First-principles data

BEEF-vdW gives a Ca-for-In substitution (Ca_In) in α-CuInSe2 (1 out of 8) (remark: doubtful: it includes the strain energy of another functional's geometry) a substitution energy of -1.82 eV. LDA gives a Si-for-In substitution (Si_In) (site 3 of 3) in In3Ga5P2As6 (space group P1) (1 out of 6) (remark: doubtful: it includes the strain energy of another functional's geometry) a substitution energy of 0.70 eV. r2SCAN predicts that As substituting for N in Ca3ZnN (space group Pm-3m) (1 in 8) (remark: doubtful) has a substitution energy of 0.91 eV. r2SCAN+rVV10 gives a Rh-for-Ir substitution (Rh_Ir) in CrIr (space group P-6m2) (1 out of 18) a substitution energy of 0.25 eV. r2SCAN predicts that a Fe-for-Mn substitution (Fe_Mn) in LiMnPO4 (space group Cmcm) (1 out of 4) (remark: not the ground state; doubtful: it includes the strain energy of another functional's geometry) has a substitution energy of 1.43 eV. PBEsol predicts that a H-for-O substitution (H_O) in AuOCl (space group R-3) (1 out of 12) has a substitution energy of 1.34 eV. rev-vdW-DF2 gives an Al-for-Zn substitution (Al_Zn) (3-fold site) in Ca3RhZn3 (space group P-1) (1 out of 12) (remark: doubtful: it includes the strain energy of another functional's geometry) a substitution energy of -0.52 eV. PET-OMat-S (machine-learned potential) gives Cu substituting for Co (12-fold site) in Ti4Co7Ge3Si3 (space group R3m) (1 in 14) a substitution energy of 0.74 eV. r2SCAN predicts that a Mg-for-Pt substitution (Mg_Pt) in L1₂-ordered Pt3Ag (1 out of 24) (remark: doubtful) has a substitution energy of -1.71 eV. HSE06 predicts that a S-for-Te substitution (S_Te) in Hf3Te (space group P1) (1 out of 8) has a substitution energy of -0.96 eV. r2SCAN+SOC gives a Ca-for-Ta substitution (Ca_Ta) (7-fold site) in Ta3B4 (space group Immm) (1 out of 15) (remark: doubtful: it includes the strain energy of another functional's geometry) a substitution energy of 2.77 eV. rev-vdW-DF2 predicts that a W-for-vanadium substitution (W_V) in Ti3VC2P2 (space group P3m1) (1 out of 4) (remark: doubtful: it includes the strain energy of another functional's geometry) has a substitution energy of 0.52 eV. SG4 predicts that a Ga-for-Ge substitution (Ga_Ge) in Ti4Co7Ge6 (space group Im-3m) (1 out of 12) (remark: doubtful: it includes the strain energy of another functional's geometry) has a substitution energy of 0.32 eV. AM05 predicts that P substituting for S in K2MoO3S (space group P-1) (1 in 4) (remark: doubtful: it includes the strain energy of another functional's geometry) has a substitution energy of 2.92 eV. PET-OMat-S (machine-learned potential) predicts that a Pb-for-In substitution (Pb_In) (site 2 of 2) in ScIn2N3 (space group Cc) (1 out of 12) has a substitution energy of 1.73 eV. r2SCAN predicts that a Zr-for-Ti substitution (Zr_Ti) in ScTi2Al4 (space group I4/mmm) (1 out of 8) has a substitution energy of 0.25 eV. r2SCAN+rVV10 predicts that a Cr-for-Ge substitution (Cr_Ge) in Y5Ge3 (space group P6_3/mcm) (1 out of 12) has a substitution energy of 3.74 eV. vdW-DF3-opt1 predicts that a bismuth dopant on an iridium site in IrTaSi (space group Pnma) (on 1 of 8 sublattice sites) (remark: doubtful: it includes the strain energy of another functional's geometry) has a substitution energy of 6.66 eV. PBEsol predicts that a Cd-for-Al substitution (Cd_Al) in AuCu2AlS4 (space group I-42m) (1 out of 4) has a substitution energy of 1.98 eV. r2SCAN+SOC predicts that a Zr-for-vanadium substitution (Zr_V) in Cr3Si-type V3Pt (1 out of 24) has a substitution energy of 0.46 eV. WC gives a Ge-for-Ga substitution (Ge_Ga) in Zn2Ga (space group I4/mmm) (1 out of 9) (remark: doubtful: it includes the strain energy of another functional's geometry) a substitution energy of 0.69 eV. MS1 gives a N-for-C substitution (N_C) in MgZr3C2 (space group P6_3/mmc) (1 out of 12) (remark: doubtful: it includes the strain energy of another functional's geometry) a substitution energy of -1.84 eV. LDA gives a Sb-for-Ti substitution (Sb_Ti) in C15 TiCo2 (space group Fd-3m) (1 out of 16) (remark: doubtful: it includes the strain energy of another functional's geometry) a substitution energy of 1.11 eV. SevenNet-0 (machine-learned potential) gives a S-for-O substitution (S_O) in Cs2Rb2OBr2 (space group I4/mmm) (1 out of 5) a substitution energy of 0.63 eV. SevenNet-0 (machine-learned potential) gives a Bi-for-Ge substitution (Bi_Ge) (site 4 of 5) in SnGe5SeTe5 (space group P1) (1 out of 10) a substitution energy of -0.11 eV. HSE06 gives a Te-for-Bi substitution (Te_Bi) in RbInBiH (space group R3m) (1 out of 8) (remark: doubtful: it includes the strain energy of another functional's geometry) a substitution energy of -0.34 eV. MACE-MPA-0 (machine-learned potential) gives a Be-for-Sn substitution (Be_Sn) in Cu3Au-type Pt3Sn (1 out of 8) a substitution energy of 0.59 eV. HSE06 gives Si substituting for In (next to 1 As and 3 Sb) in In3Ga2AsSb4 (space group P1) (1 in 9) (remark: doubtful: it includes the strain energy of another functional's geometry) a substitution energy of 1.64 eV. WC predicts that a Mo-for-W substitution (Mo_W) (site 2 of 2) in Ta2W3C5 (space group Cm) (1 out of 9) (remark: doubtful: it includes the strain energy of another functional's geometry) has a substitution energy of 0.00 eV. r2SCAN predicts that Ni substituting for Li (site 2 of 2) in Li2CoSnS4 (space group Pc) (1 in 8) has a substitution energy of 2.32 eV. vdW-DF-C09 gives a Pd-for-Ge substitution (Pd_Ge) in alpha-PbO2-type GeO2 (1 out of 8) (remark: doubtful: it includes the strain energy of another functional's geometry) a substitution energy of 3.65 eV. PBEsol gives a Sb-for-Bi substitution (Sb_Bi) in Bi2Al4O9 (space group Pbam) (1 out of 4) a substitution energy of -0.20 eV.